Relaxed structures from a DFT study of these cases:
- C on O's site with added H near the interface of amorphous SiO2 on amorphous InGaZnO4
- C on O's site near the interface of amorphous SiO2 on amorphous InGaZnO4

They can include metastable forms and reference structures, such as a clean host or a free molecule. Learned potentials proposed many of the starting structures, and made any amorphous part.

A periodic cell (CGa20HIn20O149Si35Zn20, charge +3), relaxed in r2SCAN:
246
Lattice="11 0 0 0 11 0 0 0 26.3236" pbc="T T T"
O 6.818 4.58 0.056
O 7.434 9.954 0.08
Si 9.104 10.023 0.141
O 6.644 1.916 0.463
Zn 8.842 2.12 0.492
O 4.568 3.763 0.522
Zn 0.352 5.735 0.528
O 1.385 7.529 0.507
O 2.142 2.539 0.638
Ga 6.151 0.175 0.694
O 9.552 0.435 0.69
O 2.049 10.483 0.73
In 5.245 5.818 0.83
O 9.424 6.043 0.925
O 9.658 8.902 1.222
O 6.309 7.625 1.304
Ga 0.447 8.614 1.744
Zn 3.019 3.864 1.912
O 9.077 3.289 2.038
In 8.306 7.311 1.994
In 1.977 1.031 2.079
O 1.069 4.698 2.1
Zn 5.16 8.886 2.536
O 5.985 10.705 2.465
O 3.279 8.268 2.609
O 4.426 5.318 2.697
Ga 10.714 3.55 2.782
O 0.397 1.88 3.117
O 10.941 7.345 3.078
O 0.761 9.937 3.071
Zn 7.869 2.426 3.18
O 6.023 2.757 3.286
O 3.325 0.024 3.362
O 3.111 2.593 3.41
O 8.085 8.49 3.684
Ga 2.482 9.478 3.705
Zn 7.463 10.298 3.728
Ga 5.716 4.489 3.798
O 7.186 5.644 3.823
Zn 0.891 5.794 3.782
Zn 3.927 6.867 3.783
In 4.927 1.133 4.009
O 8.587 0.876 4.057
In 10.627 0.383 4.32
O 10.485 4.449 4.442
O 5.259 8.155 4.489
In 9.932 8.153 4.707
O 2.47 6.206 4.862
Ga 2.395 2.26 5.08
Zn 6.914 7.355 5.084
O 6.249 10.905 5.224
In 8.612 4.874 5.282
O 4.906 4.682 5.466
O 2.427 9.159 5.526
O 1.215 0.938 5.609
O 7.371 3.272 5.72
O 9.951 9.954 5.66
O 3.942 1.559 5.888
O 8.659 6.887 5.888
O 1.915 3.765 6.04
Zn 5.184 9.359 6.075
In 7.763 1.086 6.183
O 0.182 7.232 6.153
Ga 1.957 7.52 6.157
Ga 3.255 5.041 6.308
H 10.285 2.353 6.726
Ga 5.807 3.738 6.846
Zn 0.226 4.009 6.824
In 2.135 10.733 7.034
O 6.325 8.032 7.125
C 9.601 1.666 7.306
O 9.588 4.895 7.35
O 2.897 6.572 7.392
Ga 9.932 6.82 7.493
O 4.2 10.193 7.546
O 6.049 2 7.578
Zn 10.374 9.801 7.551
Ga 4.49 1.03 7.673
O 4.043 4.079 7.794
O 6.729 5.038 7.839
O 10.378 0.726 7.976
O 7.44 10.845 7.982
O 9.218 8.395 8.245
Ga 7.483 9.02 8.159
O 1.202 9.351 8.269
O 2.766 1.377 8.444
O 8.953 2.388 8.36
Zn 5.733 6.626 8.46
Ga 8.137 4.088 8.606
Ga 2.676 3.223 8.678
O 0.915 3.744 8.73
O 0.26 6.543 8.87
Ga 6.86 1.173 9.246
In 2.264 7.104 9.37
O 4.385 7.628 9.483
O 5.102 0.647 9.732
Ga 10.866 4.954 9.671
Zn 9.74 1.169 9.802
O 7.008 3.032 9.866
O 6.905 8.881 9.925
In 4.849 9.57 9.913
O 9.014 4.978 9.983
Zn 1.077 9.742 10.184
O 3.501 3.177 10.41
Zn 5.356 3.847 10.501
O 6.148 5.775 10.618
O 7.944 0.6 10.692
O 3.187 5.813 10.737
O 2.949 10.156 10.872
O 10.476 10.593 10.855
In 3.245 1.181 10.965
In 8.504 9.515 11.137
O 1.415 8.084 11.165
Ga 7.928 5.812 11.29
O 9.862 2.381 11.433
O 0.531 5.013 11.38
Ga 4.681 6.688 11.374
Zn 2.374 4.308 11.579
O 8.915 7.315 11.728
In 7.814 2.466 11.868
O 1.437 1.786 11.981
O 4.819 8.466 12.066
O 5.729 2.492 12.196
Ga 10.831 0.956 12.258
In 0.297 6.896 12.463
Zn 10.523 3.878 12.587
O 7.71 4.511 12.594
In 2.768 8.984 12.811
O 7.672 9.454 13.048
O 3.647 1.127 13.077
O 4.606 5.668 13.117
O 5.987 0.151 13.541
Si 5.165 1.547 13.461
O 2.438 4.242 13.528
O 2.268 6.926 13.483
O 9.903 10.95 13.499
Ga 5.815 9.149 13.566
O 10.243 5.508 13.657
Zn 8.56 7.803 13.678
O 1.348 10.213 13.737
O 10.467 8.339 13.762
O 8.247 2.049 14.031
O 10.864 2.551 13.992
In 6.084 4.274 13.967
Si 3.172 5.657 13.975
Zn 7.888 0.12 14.127
In 2.072 2.185 14.069
Si 10.867 9.829 14.244
O 6.617 7.643 14.43
O 4.129 9.246 14.519
O 5.197 2.568 14.686
Si 9.527 2.511 14.956
Si 9.814 5.453 15.22
O 9.197 3.991 15.513
O 3.493 5.683 15.545
O 8.684 6.629 15.451
O 6.444 5.24 15.666
Si 7.024 6.705 15.708
O 10.405 9.965 15.802
O 2.069 2.071 16.041
O 0.108 5.715 16.117
Si 4.091 9.741 16.093
O 9.835 1.522 16.181
O 5.423 10.657 16.208
O 7.922 10.85 16.372
O 2.769 10.569 16.479
Si 9.547 0.014 16.69
O 4.394 3.751 17.086
Si 3.613 5.145 17.08
O 6.684 7.428 17.096
O 4.28 8.519 17.112
Si 6.523 0.234 17.224
Si 2.456 1.023 17.186
O 6.311 1.824 17.407
Si 0.599 5.586 17.65
O 2.105 4.994 17.665
Si 5.283 7.539 17.923
O 3.788 1.427 18.035
Si 4.958 2.549 17.987
O 4.477 6.151 18.01
O 1.239 0.901 18.243
O 0.59 7.096 18.238
O 9.857 10.825 18.239
O 10.555 4.655 18.471
O 6.497 10.523 18.665
Si 10.877 0.782 19.094
O 10.054 2.168 19.25
O 5.746 8.116 19.366
O 5.342 3.116 19.456
O 2.602 8.238 19.571
Si 10.287 3.684 19.741
Si 1.169 7.487 19.686
Si 5.892 9.656 19.895
O 4.375 10.047 20.33
O 3.068 4.001 20.408
O 0.184 0.127 20.526
O 1.385 6.112 20.497
O 0.166 8.479 20.477
O 0.592 3.62 20.67
Si 4.646 3.883 20.686
O 9.054 4.235 20.673
O 5.162 5.411 20.877
Si 3.319 8.94 20.854
Si 1.747 4.649 21.049
O 6.789 9.862 21.21
Si 0.574 9.795 21.348
O 4 7.75 21.739
O 2.161 9.705 21.686
O 4.888 3.069 22.062
Si 4.939 6.479 22.067
Si 8.754 4.043 22.253
O 6.426 6.995 22.399
O 7.477 3.099 22.476
O 1.868 4.81 22.646
O 10.797 9.806 22.749
Si 6.735 10.416 22.749
O 6.055 0.88 22.847
Si 6.07 2.475 22.979
O 10.098 3.479 22.951
O 8.839 8.058 22.959
O 8.447 5.442 23.119
O 8.299 10.635 23.163
Si 7.744 6.934 23.279
O 4.296 5.678 23.36
Si 9.404 9.505 23.462
O 5.999 9.387 23.728
Si 2.847 5.117 23.87
O 5.791 2.919 24.523
Si 10.496 3.432 24.516
O 2.914 3.724 24.714
O 0.669 2.358 24.775
O 2.216 6.338 24.764
O 7.386 6.957 24.888
O 2.925 0.946 25.016
O 2.715 9.097 25.02
O 9.68 9.488 25.057
O 9.049 3.126 25.242
O 10.797 4.915 25.153
Si 2.198 2.392 25.34
In 8.612 5.245 25.546
In 5.968 8.518 25.542
Si 2.606 7.611 25.687
Si 3.065 10.507 25.8
Si 5.906 3.229 26.094
O 4.178 7.3 26.119
O 4.678 10.334 26.245

A periodic cell (CGa20HIn20O149Si35Zn20, charge +2, net moment 1 μB), relaxed in r2SCAN:
246
Lattice="11 0 0 0 11 0 0 0 26.3236" pbc="T T T"
Si 9.273 10.169 0.111
O 4.659 10.334 0.131
O 7.579 10.043 0.188
O 6.682 1.968 0.412
Zn 0.433 5.827 0.536
O 1.502 7.524 0.483
O 9.712 0.616 0.559
Zn 8.8 2.228 0.585
O 4.61 3.824 0.569
Ga 6.216 0.234 0.685
O 2.126 2.584 0.73
O 1.989 10.469 0.825
In 5.363 5.865 0.9
O 9.53 6.086 0.98
O 6.593 7.544 1.15
O 9.961 9.091 1.152
Ga 0.834 8.786 1.802
In 8.588 7.613 1.882
Zn 2.98 3.949 1.97
O 9.007 3.378 2.13
In 1.837 1.093 2.18
O 1.05 4.834 2.195
O 5.955 10.926 2.467
Zn 4.572 9.475 2.602
O 4.273 5.485 2.675
O 2.69 8.486 2.743
Ga 10.643 3.75 2.827
O 10.922 7.604 3.099
O 5.923 2.95 3.188
O 0.661 10.281 3.191
O 0.355 2.11 3.281
O 3.398 10.995 3.342
Zn 7.79 2.681 3.388
O 3.053 2.589 3.455
O 8.118 8.676 3.612
Zn 3.67 7.061 3.716
Zn 7.369 10.414 3.701
Ga 5.534 4.634 3.801
O 6.981 5.776 3.905
Zn 0.797 6.039 3.869
In 4.896 1.324 3.984
Ga 2.228 9.763 4.041
O 8.495 1.009 4.139
O 5.071 8.366 4.244
In 10.55 0.632 4.482
O 10.312 4.684 4.459
Zn 6.81 7.577 4.835
In 9.911 8.376 4.773
O 2.378 6.34 4.956
Ga 2.409 2.315 5.197
O 6.146 10.982 5.205
In 8.374 5.099 5.365
O 4.741 4.682 5.453
O 1.374 0.837 5.61
O 7.258 3.304 5.583
O 2.52 9.245 5.722
O 8.574 7.123 5.831
O 9.915 10.164 5.81
O 4.07 1.815 5.925
Zn 4.967 9.438 5.948
In 7.642 1.196 6.146
O 1.737 3.788 6.088
O 0.178 7.342 6.128
Zn 10.798 3.777 6.236
Ga 3.092 5.081 6.261
Ga 1.927 7.688 6.525
Ga 5.64 3.678 6.788
O 6.2 8.115 6.913
C 9.758 2.224 6.962
H 10.311 1.287 7.074
O 9.441 5.035 7.287
In 1.98 10.7 7.336
O 3.136 6.572 7.402
Ga 9.97 6.874 7.471
O 6.132 1.965 7.555
O 4.208 10.23 7.562
Ga 4.515 1.044 7.684
O 6.6 5.026 7.717
O 3.937 4.052 7.761
Zn 9.885 10.18 7.773
O 7.821 10.864 7.875
Zn 5.382 6.613 8.044
Ga 7.425 8.945 8.004
O 9.128 2.485 8.164
O 1.645 8.793 8.227
O 9.188 8.396 8.251
O 2.815 1.392 8.454
Ga 8.081 4.165 8.534
O 0.289 0.168 8.624
Ga 2.631 3.22 8.71
O 0.372 6.393 8.729
O 0.813 3.44 9
Ga 6.97 1.099 9.264
In 2.328 7.103 9.412
Zn 10.704 1.832 9.451
O 4.492 7.552 9.49
O 5.162 0.645 9.639
Ga 10.869 4.925 9.637
O 7.09 2.99 9.764
O 6.869 8.973 9.752
In 4.812 9.55 9.811
O 9.023 4.959 9.927
Zn 0.963 9.65 10.027
O 3.505 3.14 10.422
Zn 5.401 3.753 10.532
O 6.187 5.61 10.73
O 3.224 5.78 10.729
O 7.834 0.511 10.779
O 2.946 10.101 10.759
In 3.227 1.123 10.907
O 10.389 10.229 10.983
In 8.447 9.45 11.058
O 1.413 8.055 11.163
O 9.947 2.301 11.251
Ga 7.964 5.729 11.296
Ga 4.756 6.634 11.333
O 0.517 5.005 11.361
Zn 2.38 4.311 11.569
O 8.874 7.264 11.713
In 7.898 2.374 11.775
O 1.37 1.554 11.894
Ga 10.73 0.727 12.034
O 4.831 8.42 12.036
O 5.796 2.491 12.161
Zn 10.476 3.848 12.53
In 0.311 6.878 12.476
O 7.888 4.386 12.578
In 2.774 8.923 12.75
O 3.664 1.169 12.995
O 7.664 9.422 13.006
O 4.641 5.6 13.108
Si 5.189 1.538 13.412
O 5.973 0.123 13.511
O 2.457 4.17 13.5
O 2.298 6.858 13.454
Ga 5.819 9.12 13.53
O 9.956 10.975 13.543
O 10.27 5.488 13.654
Zn 8.569 7.793 13.652
O 10.466 8.32 13.762
O 1.401 10.135 13.76
In 6.175 4.216 13.9
Si 3.201 5.584 13.947
Zn 7.903 0.093 14.033
O 8.276 2.008 13.97
In 1.984 2.08 13.96
O 10.87 2.609 13.965
Si 10.899 9.806 14.237
O 6.635 7.63 14.423
O 4.145 9.209 14.49
O 5.271 2.534 14.65
Si 9.54 2.487 14.911
Si 9.819 5.411 15.205
O 8.699 6.595 15.439
O 9.173 3.958 15.488
O 3.489 5.642 15.527
O 6.455 5.207 15.606
Si 7.041 6.667 15.678
O 10.441 9.934 15.801
O 2.14 2.001 15.936
O 9.851 1.498 16.142
O 0.104 5.656 16.124
Si 4.117 9.686 16.065
O 5.448 10.6 16.209
O 7.946 10.814 16.372
O 2.798 10.506 16.474
Si 9.57 10.99 16.66
Si 2.491 0.985 17.115
O 4.419 3.715 17.051
Si 3.63 5.104 17.052
O 6.707 7.361 17.087
O 4.304 8.459 17.084
Si 6.55 0.19 17.215
O 6.332 1.78 17.396
Si 0.618 5.531 17.643
O 2.127 4.95 17.658
Si 5.305 7.487 17.903
O 3.803 1.4 17.996
Si 4.977 2.515 17.953
O 4.495 6.101 17.998
O 1.258 0.903 18.158
O 0.597 7.035 18.249
O 9.887 10.802 18.214
O 10.598 4.597 18.487
O 6.521 10.495 18.672
Si 10.929 0.748 19.042
O 10.1 2.12 19.251
O 5.768 8.078 19.346
O 5.354 3.096 19.423
O 2.615 8.141 19.579
Si 1.16 7.433 19.699
Si 10.346 3.624 19.755
Si 5.892 9.619 19.882
O 4.361 9.992 20.279
O 3.126 4.083 20.393
O 0.298 0.1 20.463
O 0.175 8.465 20.463
O 1.324 6.082 20.562
O 0.659 3.559 20.682
Si 4.699 3.89 20.656
O 9.107 4.155 20.682
Si 3.345 8.867 20.838
O 5.291 5.389 20.872
Si 1.778 4.628 21.07
O 6.728 9.821 21.242
Si 0.624 9.778 21.317
O 4.057 7.7 21.731
O 2.198 9.628 21.687
O 4.915 3.054 22.024
Si 5.023 6.448 22.065
Si 8.805 4.022 22.264
O 6.479 7.023 22.432
O 7.501 3.117 22.528
O 1.936 4.75 22.668
O 10.839 9.865 22.709
Si 6.749 10.429 22.762
O 6.064 0.891 22.852
O 8.902 8.108 22.876
Si 6.078 2.489 22.983
O 10.134 3.457 22.992
O 8.546 5.469 23.026
O 8.33 10.678 23.069
Si 7.857 6.942 23.225
O 4.38 5.615 23.336
Si 9.437 9.559 23.4
O 6.077 9.454 23.848
Si 2.924 5.098 23.876
O 5.738 2.933 24.514
Si 10.539 3.472 24.56
O 2.341 6.378 24.708
O 0.705 2.387 24.829
O 2.949 3.739 24.784
O 7.571 6.981 24.839
O 9.686 9.57 24.994
O 2.771 9.137 25.078
O 2.944 0.964 25.165
O 10.874 4.962 25.162
O 9.099 3.208 25.308
Si 2.215 2.426 25.428
In 8.682 5.308 25.614
In 6.169 8.494 25.612
Si 2.715 7.614 25.68
Si 3.072 10.512 25.916
Si 5.909 3.281 26.077
O 4.27 7.344 26.172
O 6.846 4.614 26.308

A periodic cell (CGa20HIn20O149Si35Zn20, charge +1), relaxed in r2SCAN:
246
Lattice="11 0 0 0 11 0 0 0 26.3236" pbc="T T T"
O 6.879 4.602 0.029
Si 9.301 10.085 0.096
O 7.611 10.028 0.176
O 9.817 0.54 0.417
O 6.734 1.952 0.438
Zn 8.925 2.144 0.434
Zn 0.467 5.813 0.536
O 1.513 7.535 0.487
O 4.635 3.803 0.563
Ga 6.244 0.209 0.683
O 2.155 2.565 0.69
O 2.114 10.481 0.803
In 5.381 5.848 0.953
O 9.568 6.091 0.965
O 6.621 7.519 1.137
O 9.955 9.05 1.189
O 9.089 3.353 1.93
In 8.587 7.55 1.931
Ga 0.828 8.725 1.856
Zn 3.005 3.934 1.968
In 1.875 1.066 2.149
O 1.102 4.814 2.161
O 5.933 10.865 2.447
O 4.323 5.448 2.724
Zn 4.568 9.441 2.692
Ga 10.663 3.732 2.775
O 2.696 8.455 2.785
Zn 7.77 2.584 3.013
O 10.934 7.552 3.123
O 0.677 10.266 3.134
O 0.374 2.085 3.217
O 5.931 2.929 3.167
O 3.062 2.555 3.416
O 3.403 10.967 3.386
O 8.089 8.616 3.639
Zn 7.379 10.379 3.701
Zn 3.68 7.015 3.757
O 8.471 1.011 3.904
Ga 5.62 4.599 3.883
O 7.053 5.755 3.88
Zn 0.792 5.96 3.91
In 4.897 1.317 3.997
Ga 2.202 9.755 4.062
O 10.293 4.692 4.332
O 5.077 8.336 4.305
In 10.491 0.63 4.399
In 9.891 8.279 4.786
Zn 6.813 7.495 4.885
O 2.352 6.359 4.99
Ga 2.335 2.294 5.131
O 6.181 0.022 5.191
In 8.488 4.992 5.354
O 4.718 4.741 5.479
O 1.292 0.824 5.575
O 7.111 3.426 5.6
O 9.85 10.124 5.67
O 2.442 9.256 5.754
O 3.975 1.763 5.886
O 8.566 7.037 5.87
O 1.69 3.79 5.983
Zn 5.019 9.464 5.969
In 7.697 1.306 6.057
O 0.144 7.34 6.213
Ga 3.044 5.053 6.269
Ga 1.904 7.683 6.56
Zn 10.9 3.555 6.744
Ga 5.631 3.748 6.836
C 9.545 2.107 6.948
O 6.158 8.08 6.946
H 10.238 1.287 7.138
In 1.874 10.716 7.332
O 9.414 5 7.38
O 6.062 1.976 7.536
O 3.058 6.519 7.456
Ga 9.902 6.861 7.526
Ga 4.441 1.074 7.626
O 4.206 10.246 7.562
Zn 9.732 10.166 7.587
O 3.89 3.996 7.747
O 7.695 10.803 7.843
O 6.534 5.038 7.865
Zn 5.333 6.616 8.09
Ga 7.345 8.943 8.053
O 8.938 2.403 8.291
O 9.112 8.399 8.28
O 1.685 8.804 8.266
O 2.753 1.369 8.459
O 0.124 0.048 8.583
Ga 8.05 4.131 8.586
Ga 2.563 3.205 8.71
O 0.787 3.607 8.734
O 0.244 6.483 8.87
Ga 6.905 1.164 9.142
In 2.254 7.091 9.444
O 4.428 7.58 9.516
Zn 9.892 1.203 9.644
Ga 10.818 4.896 9.631
O 5.136 0.669 9.688
In 4.736 9.592 9.739
O 6.97 3.024 9.824
O 6.803 8.963 9.816
O 8.983 4.9 10.011
Zn 0.909 9.679 10.009
O 3.448 3.158 10.424
O 8.011 0.605 10.542
Zn 5.324 3.822 10.503
O 6.151 5.66 10.779
O 3.193 5.809 10.783
O 2.896 10.133 10.781
In 3.227 1.143 10.942
In 8.452 9.475 10.999
O 10.382 10.4 11.02
O 1.349 8.101 11.189
Ga 7.936 5.746 11.322
Ga 4.724 6.694 11.34
O 9.895 2.299 11.387
O 0.504 4.977 11.355
Zn 2.353 4.316 11.593
O 8.892 7.275 11.716
In 7.836 2.426 11.77
O 1.403 1.651 11.995
O 4.786 8.453 12.07
Ga 10.786 0.82 12.209
O 5.765 2.472 12.191
In 0.261 6.874 12.452
Zn 10.491 3.832 12.552
O 7.817 4.424 12.625
In 2.739 8.946 12.748
O 7.643 9.467 12.929
O 3.664 1.135 13.05
O 4.612 5.655 13.145
Si 5.179 1.543 13.456
O 2.447 4.205 13.535
O 2.25 6.888 13.479
Ga 5.801 9.153 13.521
O 5.985 0.14 13.577
Zn 8.549 7.847 13.627
O 9.939 10.959 13.621
O 10.261 5.471 13.657
O 10.446 8.312 13.797
O 1.377 10.141 13.791
In 6.115 4.255 13.911
Zn 7.917 0.101 14.031
O 8.262 2.021 14.003
In 2.033 2.137 14.026
O 10.87 2.581 14.009
Si 3.172 5.632 13.971
Si 10.89 9.786 14.291
O 6.678 7.706 14.445
O 4.136 9.225 14.51
O 5.222 2.566 14.677
Si 9.527 2.486 14.943
Si 9.819 5.416 15.211
O 9.185 3.963 15.524
O 8.704 6.598 15.458
O 6.425 5.263 15.606
O 3.469 5.673 15.554
Si 7.054 6.704 15.685
O 10.454 9.916 15.861
O 2.12 2.026 16.005
O 0.119 5.669 16.115
Si 4.116 9.699 16.078
O 9.838 1.495 16.179
O 5.441 10.617 16.236
O 7.948 10.802 16.398
O 2.8 10.522 16.496
Si 9.569 10.985 16.692
O 4.426 3.733 17.076
Si 3.636 5.124 17.07
O 6.718 7.391 17.099
O 4.306 8.474 17.1
Si 6.555 0.2 17.227
Si 2.495 0.991 17.157
O 6.341 1.793 17.397
Si 0.627 5.546 17.636
O 2.135 4.962 17.68
Si 5.315 7.507 17.913
O 3.815 1.411 18.023
Si 4.989 2.526 17.965
O 4.505 6.119 18.015
O 1.278 0.875 18.216
O 0.611 7.051 18.243
O 9.884 10.801 18.249
O 10.597 4.613 18.469
O 6.531 10.518 18.69
Si 10.93 0.743 19.076
O 10.117 2.128 19.251
O 5.379 3.09 19.437
O 5.779 8.095 19.357
O 2.633 8.182 19.563
Si 10.354 3.639 19.736
Si 1.192 7.448 19.686
Si 5.916 9.633 19.898
O 4.389 10.011 20.309
O 3.144 4.035 20.427
O 0.269 0.1 20.507
O 1.395 6.093 20.533
O 0.2 8.461 20.465
O 9.106 4.161 20.65
O 0.67 3.589 20.658
Si 4.722 3.87 20.678
Si 3.361 8.883 20.839
O 5.286 5.382 20.866
Si 1.801 4.634 21.068
O 6.773 9.834 21.243
Si 0.633 9.769 21.336
O 4.058 7.699 21.717
O 2.212 9.644 21.686
O 4.966 3.039 22.043
Si 5.026 6.448 22.055
Si 8.824 4.012 22.236
O 6.484 7.015 22.404
O 7.552 3.064 22.502
O 1.935 4.778 22.666
O 10.864 9.812 22.738
O 8.908 8.065 22.83
Si 6.789 10.404 22.779
O 6.103 0.866 22.89
O 10.187 3.486 22.93
Si 6.13 2.466 23
O 8.532 5.443 22.992
O 8.371 10.639 23.104
Si 7.854 6.915 23.21
O 4.385 5.62 23.325
Si 9.455 9.487 23.41
O 6.119 9.393 23.823
Si 2.934 5.106 23.877
O 5.814 2.93 24.528
Si 10.571 3.493 24.504
O 2.36 6.376 24.724
O 0.729 2.403 24.782
O 2.98 3.733 24.755
O 7.572 6.946 24.82
O 9.684 9.406 25.001
O 2.965 0.963 25.091
O 10.889 4.968 25.142
O 2.807 9.124 25.054
O 9.109 3.209 25.204
Si 2.239 2.417 25.395
In 8.699 5.293 25.633
In 6.178 8.48 25.62
Si 2.736 7.619 25.696
Si 3.136 10.519 25.86
Si 5.953 3.268 26.101
O 4.282 7.331 26.201
O 4.744 10.348 26.309

A periodic cell (CGa20HIn20O149Si35Zn20, charge +1), relaxed in r2SCAN:
246
Lattice="11 0 0 0 11 0 0 0 26.3236" pbc="T T T"
O 6.864 4.633 0.012
O 4.727 10.37 0.03
Si 9.296 10.159 0.108
O 7.604 10.063 0.196
O 6.713 1.985 0.433
O 9.77 0.618 0.467
O 1.515 7.555 0.509
Zn 8.856 2.22 0.565
O 4.624 3.843 0.573
Zn 0.453 5.843 0.558
Ga 6.237 0.248 0.698
O 2.148 2.61 0.734
O 2.09 10.517 0.841
In 5.379 5.881 0.944
O 9.554 6.12 0.979
O 6.624 7.55 1.147
O 9.972 9.107 1.177
In 8.604 7.617 1.917
Ga 0.837 8.774 1.868
Zn 2.994 3.972 2
O 9.035 3.411 2.076
In 1.871 1.112 2.193
O 1.063 4.851 2.207
O 5.928 10.905 2.463
O 4.289 5.493 2.708
Zn 4.552 9.482 2.687
Ga 10.653 3.758 2.832
O 2.673 8.508 2.807
O 5.902 2.959 3.137
O 10.901 7.596 3.127
O 0.664 10.299 3.173
O 0.366 2.117 3.269
Zn 7.77 2.67 3.269
O 3.411 0.011 3.402
O 3.06 2.599 3.464
O 8.105 8.67 3.634
Zn 7.379 10.42 3.69
Ga 5.569 4.627 3.846
Zn 3.659 7.061 3.755
O 7.001 5.792 3.88
Zn 0.77 6.028 3.923
O 8.498 1.007 3.957
In 4.923 1.343 4.016
Ga 2.199 9.821 4.1
O 5.071 8.365 4.29
In 10.515 0.655 4.466
O 10.313 4.671 4.463
In 9.893 8.368 4.806
Zn 6.809 7.559 4.855
O 2.362 6.337 4.979
O 6.197 0.019 5.215
Ga 2.404 2.308 5.201
In 8.388 5.078 5.37
O 7.151 3.38 5.51
O 4.722 4.715 5.471
O 1.396 0.792 5.561
O 8.559 7.105 5.847
O 2.495 9.237 5.756
O 9.919 10.167 5.785
O 4.068 1.825 5.935
Zn 5.021 9.458 5.975
In 7.731 1.254 6.113
O 1.717 3.768 6.097
O 0.164 7.327 6.15
Zn 10.76 3.66 6.285
Ga 3.067 5.068 6.28
Ga 1.91 7.681 6.55
Ga 5.64 3.69 6.793
C 9.601 2.132 6.878
O 6.195 8.098 6.947
H 10.328 1.339 7.061
O 9.437 5.027 7.309
In 1.965 10.702 7.346
O 3.098 6.551 7.431
O 6.148 1.974 7.55
Ga 9.955 6.865 7.495
O 4.218 10.238 7.564
Ga 4.535 1.053 7.691
Zn 9.81 10.257 7.746
O 3.928 4.044 7.775
O 6.594 5.01 7.764
O 7.777 10.81 7.926
Ga 7.421 8.924 8.045
Zn 5.399 6.595 8.082
O 9.077 2.473 8.24
O 9.195 8.407 8.254
O 1.656 8.794 8.255
O 2.819 1.382 8.457
O 0.27 0.168 8.623
Ga 8.089 4.122 8.55
Ga 2.62 3.208 8.713
O 0.353 6.405 8.767
O 0.81 3.443 9.004
Ga 7.001 1.112 9.233
Zn 10.628 1.861 9.388
In 2.32 7.092 9.43
O 4.48 7.55 9.504
O 5.175 0.65 9.643
Ga 10.854 4.915 9.64
O 7.052 2.996 9.806
O 6.853 8.9 9.797
In 4.811 9.557 9.786
O 9.013 4.95 9.947
Zn 0.937 9.64 10.004
O 3.49 3.135 10.435
Zn 5.378 3.76 10.53
O 7.826 0.513 10.786
O 6.18 5.615 10.759
O 3.221 5.779 10.758
O 2.952 10.097 10.767
In 3.23 1.116 10.914
In 8.44 9.452 11.044
O 10.386 10.213 10.996
O 1.406 8.061 11.176
O 9.94 2.304 11.263
Ga 7.962 5.727 11.305
Ga 4.752 6.644 11.345
O 0.507 5.001 11.37
Zn 2.364 4.305 11.579
O 8.887 7.255 11.73
In 7.883 2.382 11.767
O 1.372 1.544 11.916
Ga 10.725 0.73 12.008
O 4.823 8.418 12.06
O 5.788 2.512 12.202
Zn 10.453 3.846 12.531
In 0.292 6.88 12.47
O 7.894 4.389 12.596
In 2.768 8.921 12.746
O 3.664 1.168 13.012
O 7.661 9.423 12.999
O 4.637 5.607 13.132
Si 5.184 1.541 13.439
O 5.974 0.127 13.527
O 2.459 4.167 13.513
O 2.285 6.857 13.467
Ga 5.817 9.127 13.534
O 9.971 10.988 13.543
O 10.273 5.489 13.668
Zn 8.569 7.801 13.654
O 10.463 8.326 13.774
O 1.412 10.128 13.785
In 6.165 4.21 13.898
Zn 7.919 0.103 13.986
O 8.276 2.014 13.984
In 1.974 2.076 13.964
O 10.87 2.63 13.988
Si 3.192 5.586 13.956
Si 10.903 9.812 14.239
O 6.645 7.65 14.445
O 4.147 9.215 14.504
O 5.266 2.53 14.684
Si 9.538 2.494 14.921
Si 9.819 5.412 15.214
O 9.169 3.963 15.509
O 3.476 5.646 15.542
O 8.702 6.597 15.456
O 6.45 5.212 15.602
Si 7.045 6.668 15.685
O 10.441 9.944 15.805
O 2.139 1.996 15.945
O 0.106 5.654 16.135
Si 4.122 9.692 16.073
O 9.851 1.507 16.157
O 5.445 10.617 16.223
O 7.948 10.817 16.392
O 2.801 10.503 16.497
Si 9.57 10.997 16.665
Si 2.496 0.987 17.125
O 4.425 3.727 17.072
Si 3.63 5.112 17.063
O 6.715 7.349 17.104
O 4.32 8.468 17.094
Si 6.555 0.2 17.22
O 6.34 1.79 17.412
O 2.13 4.951 17.678
Si 0.622 5.534 17.651
Si 5.313 7.492 17.913
O 3.807 1.407 18.004
Si 4.982 2.521 17.964
O 4.49 6.112 18.012
O 1.272 0.904 18.18
O 9.896 10.806 18.22
O 0.604 7.042 18.252
O 10.6 4.606 18.501
O 6.527 10.505 18.679
Si 10.936 0.749 19.052
O 10.114 2.125 19.263
O 5.357 3.091 19.44
O 5.776 8.086 19.355
O 2.623 8.164 19.573
Si 1.177 7.441 19.697
Si 10.352 3.63 19.766
Si 5.904 9.629 19.889
O 4.374 10.005 20.29
O 3.131 4.056 20.43
O 0.291 0.097 20.476
O 0.188 8.462 20.471
O 1.361 6.089 20.551
O 0.662 3.577 20.698
Si 4.708 3.881 20.678
O 9.108 4.154 20.686
Si 3.354 8.879 20.837
O 5.284 5.388 20.875
Si 1.788 4.637 21.088
O 6.747 9.841 21.242
Si 0.631 9.776 21.327
O 4.061 7.706 21.724
O 2.207 9.639 21.688
O 4.945 3.052 22.046
Si 5.027 6.455 22.064
Si 8.817 4.026 22.272
O 6.488 7.024 22.412
O 7.529 3.1 22.539
O 1.935 4.791 22.684
O 10.855 9.848 22.724
Si 6.774 10.427 22.772
O 6.085 0.887 22.887
O 8.908 8.099 22.857
Si 6.104 2.486 23.01
O 10.159 3.483 22.991
O 8.543 5.471 23.018
O 8.357 10.673 23.077
Si 7.856 6.943 23.223
O 4.385 5.635 23.34
Si 9.448 9.537 23.408
O 6.116 9.422 23.833
Si 2.929 5.133 23.893
O 5.771 2.945 24.535
Si 10.557 3.504 24.563
O 2.357 6.415 24.726
O 0.724 2.42 24.831
O 2.963 3.771 24.789
O 7.569 6.983 24.833
O 9.684 9.507 25.001
O 2.964 1.001 25.142
O 2.788 9.164 25.086
O 10.891 4.992 25.167
O 9.112 3.235 25.296
Si 2.233 2.454 25.436
In 8.692 5.329 25.638
In 6.178 8.517 25.632
Si 2.729 7.649 25.709
Si 3.121 10.551 25.9
Si 5.933 3.298 26.103
O 4.279 7.368 26.207
